{"formula": "interstitial oxygen in low-density amorphous InGaZnO4 (5.53 g/cm³)", "case": "at a site where it rests at charge 0 as a peroxide ion, with O bonded to Zn at 2.06 Å, Ga at 2.23 Å, In at 2.43 Å, and O bonded to Zn at 2.03 Å, In at 2.19 Å", "xc": "DD-PBE0", "remark": "a learned potential made the glass; not checked against measurements, and a related check on crystals missed; a single hole may be bound too weakly; one site in one model", "acceptor level (0/-) below Ec [eV]": 1.45, "double acceptor level (-/2-) below Ec [eV]": 1.33, "acceptor level (0/-) above Ev [eV]": 2.33, "double acceptor level (-/2-) above Ev [eV]": 2.44}